DFT results

perovskite-phase SrTiO₃ with La occupying 4 of the Sr sites and Ga occupying 4 of the Ti sites in 8 formula units, single stress-free SQS cell, P1, axes a_pc ≤ b_pc ≤ c_pc / GGA-PBEsol (remark: not checked against measurements) / cell parameter a 3.875 Å / length of lattice vector b 3.885 Å / c 3.900 Å / formula-unit volume 58.70 Å3 / average cation–anion–cation bond angle between linked octahedra 163.2 ° / largest departure of a unit-cell angle from 90° 0.3 °
(Ca, Ta) co-doped layered hexagonal GaN with 16.7% Ca and 8.33% Ta on the cation sites, layers held flat, σ = 0, single SQS configuration, Ga₃₆Ca₈Ta₄N₄₈ / DFT-LDA (remark: not checked against measurements) / unit-cell parameter a 3.438 Å / lattice parameter c 4.566 Å
lanthanum- and scandium-doped Pca2_1 HfO₂ with the two dopants on 3.12% and 3.12% of the cation sites respectively and 1.56% of the O sites vacant for charge compensation, σ = 0, single SQS configuration, Hf₃₀LaScO₆₃ / GGA-PBEsol (remark: not checked against measurements) / unit-cell parameter a 5.237 Å / unit-cell dimension along the b axis 5.024 Å / lattice parameter c 5.065 Å
polar orthorhombic ZrO₂ (space group Pca2_1) with 12.5% of the cations replaced by Ta and 6.25% of the anions replaced by N, σ = 0, single SQS configuration, Zr₂₈Ta₄O₆₀N₄ / HSE (remark: not checked against measurements) / unit-cell parameter a 5.256 Å / unit-cell dimension along the b axis 5.035 Å / lattice parameter c 5.071 Å
Al₀.₇₅Sc₀.₂₅N with 16.7% cation-site La doping in the layered-hexagonal (h-BN-type) phase, layers held planar, epitaxially strained to the (0001) plane of the wurtzite phase at +3% biaxial strain, single Al₂₈Sc₁₂La₈N₄₈ SQS / r²SCAN (remark: not checked against measurements) / unit-cell parameter a 3.471 Å / lattice parameter c 4.717 Å
wurtzite GaN with 16.7% Mg and 8.33% Nb on the cation sublattice, σ = 0, single SQS configuration, Ga₃₆Mg₈Nb₄N₄₈ / GGA-PBEsol (remark: not checked against measurements) / unit-cell parameter a 3.237 Å / lattice parameter c 5.213 Å
wurtzite GaN with 8.33% Ca and 4.17% Ta on the cation sublattice, σ = 0, single SQS configuration, Ga₄₂Ca₄Ta₂N₄₈ / HSE (remark: not checked against measurements) / unit-cell parameter a 3.248 Å / lattice parameter c 5.227 Å
layered hexagonal (held flat) AlN with Y on 16.7% of the cation sites, clamped to the wurtzite phase's (0001) plane at +1% biaxial strain, one quasi-random Al40Y8N48 cell / r2SCAN+rVV10 (remark: not checked against measurements) / unit-cell parameter a 3.256 Å / lattice parameter c 4.597 Å